Computed values

With DFT (LDA), we obtain for AlGaP2 in No. 31 a volume of 20.1 Å³ per atom.
Calculations on the (100) face of AlAs2Ga in No. 31 (6.1-Å-thick slab) with DFT-PBE yield an average nearest-neighbor distance ⟨d_NN⟩ of 2.466 Å, a film thickness t from the outermost nuclear positions of 4.509 Å and a min. internuclear distance of 2.440 Å.